Computed values

Q: What does r2SCAN+rVV10 give for a Si atom (in C4H12NSi; bonded to 2 H and N, and to 3 O of the surface) of the adsorbed product of the step O-H* + SiH2(NEt2)2 → O-SiH2(NEt2)* + HNEt2 on chlorinated α-Al2O3(0001), with 5.1 terminal Cl and 5.1 bridging OH per nm² (coverage 0.73 per nm²) (remark: the product may have lower forms)?
A: The smallest bonded Si–H distance is 1.49 angstrom, the longest Si–H bond length is 1.54 angstrom, the bond length d(Si-N) is 1.85 angstrom, the distance from Si to the nearest surface O atom is 1.81 angstrom, the maximum bond length r_max(Si–O_surf) is 1.93 angstrom and the vertical offset Δz from the highest non-H atom of the pre-adsorption surface is -1.5 angstrom.